- bare Ru(0001), reaction Ru(dmbd)(CO)3 → Ru(dmbd)(CO)2* + CO* (Ru(dmbd)(CO)3 = tricarbonyl(2,3-dimethylbutadiene)ruthenium) at a full inhibitor layer of bis(dimethylamino)dimethylsilane (bound by SiMe2(NMe2)2 → SiC6H17N2* + ½ H2; 1.9 per nm²), less one molecule per cell,, 1.57 nm² cell: r2SCAN+rVV10 Bader charge of the reacting C atom at the transition state 0.45 e